Calculated properties

Formula & Space group & Method & Result \\
\hline
tetragonal Ag$_2$Rb$_3$F$_6$ & #139 & r²SCAN & Ag 4d projected DOS at the Fermi level (states/eV per Ag atom) 0.50; F 2p projected DOS at the Fermi level (states/eV per F atom) 0.10 \\
monoclinic Au$_7$Pd$_5$ & #12 & r²SCAN & Pd 4d projected DOS at the Fermi level (states/eV per Pd atom) 0.47; Au 5d projected DOS at the Fermi level (states/eV per Au atom) 0.088 \\